At the r2SCAN+rVV10 level, the band of the S-H stretch of SH bonded to Hf (one mode per cell) at the reacting site after the step O-HfBr3* + H2S → O-HfBr2(SH)* + HBr (earlier: HfBr4 binds at O-H and loses Br as HBr) on Q³ α-cristobalite SiO₂(101) surface (4.9 SiOH nm⁻²) (1.6 nm² cell) (remark: the product may have lower forms) shows an average length of the bonds undergoing the stretching vibration of 1.343 Å and an interatomic force constant along the bond axis, from the Cartesian Hessian of 25.0 eV/Å².